## reaction N2* → 2 N* on Si-terminated C54-TiSi2(111)
optB88-vdW//rev-vdW-DF2 results
remark: the same calculation in rev-vdW-DF2 missed its lab check
activation barrier from the adsorbed reactant: 0.76 eV
energy of the transition state relative to the gas-phase reactant: 0.40 eV

## beta-Si3N4 (P6_3/m, no. 176), Cr_Si center, charge -2, spin 2, about Cs symmetry, nucleus: Si with 4 N at 1.64 to 1.76 Å, 3.08 Å from the atom with the most spin, mean of 2 alike
DFT-HSE06 results
remark: the isotropic part lacks core polarization
principal ²⁹Si hyperfine value (smallest in size): -6.46 MHz
principal ²⁹Si hyperfine value (middle in size): -7.11 MHz
principal ²⁹Si hyperfine value (largest in size): -8.31 MHz

## amorphous Ga2O3, Ga atom (bonded to 5 O; 3.44 Å from the defect) at interstitial H (charge -1; as H on metal; nearest metals Ga at 1.5 Å, Ga at 1.9 Å, Ga at 2.9 Å, Ga at 3.2 Å and Ga at 3.3 Å)
HSE06 on r2SCAN geometries results
remark: such values missed their lab check; a learned potential made the glass; usually not the lowest form at this charge
quadrupole coupling C_Q of ⁷¹Ga: 11.0 MHz

## BaTiO3(001) thin-film capacitor (polar tetragonal P4mm phase) with TiC(001) electrodes at zero bias (short circuit), 16 cation planes thick, ending in TiO2 below and BaO above, rock-salt TiC strained to fit the film, abrupt single-domain model, polarized away from the top interface
RPBE on r2SCAN+rVV10 geometries results
remark: not checked against measurements; the electrode is strained by up to 8.2%; sensitive to the k-mesh; carriers spilled into the film in r2SCAN+rVV10, so barriers and fields reflect a pinned band edge, not the interface
out-of-plane electric field in the film (negative if it opposes the polarization): 0.0 MV/cm

## TiN (100), bare, reaction [C4H10O3Si]H* + MoO2Cl2 → [C4H10O3Si]MoOCl2(OH)* at a full inhibitor layer of butyltrihydroxysilane (bound by Si(nBu)(OH)3 → SiC4H11O3* + ½ H2; 5.6 per nm²), less one molecule per cell,, surface cell area 1.78 nm²
r2SCAN+rVV10 results
Bader charge of the reacting H atom at the transition state: 0.62 e
Bader charge of the reacting Mo atom at the transition state: 2.13 e

## bond scission in Mo(NH3)(CO)* to give Mo(NH3)* and CO* on a β-Mo2N(001) slab terminated by Mo and N atoms
optB88-vdW//rev-vdW-DF2 results
remark: the same calculation in rev-vdW-DF2 missed its lab check
activation barrier from the adsorbed reactant: 0.48 eV

## gaseous PtO2, name: platinum dioxide
ωB97M-V without VV10//ωB97X-D3(BJ) results
dipole moment: 0.00 D

## N(CH3)2 overlayer on Mo(111), supercell area of 1.2 nm²
rev-vdW-DF2 results
remark: a forced packing, past saturation
mean formation energy per adsorbate (6.7 per nm², against CH4(g), NH3(g) and H2(g)): 1.43 eV
mean formation energy per adsorbate (7.5 per nm², against CH4(g), NH3(g) and H2(g)): 1.95 eV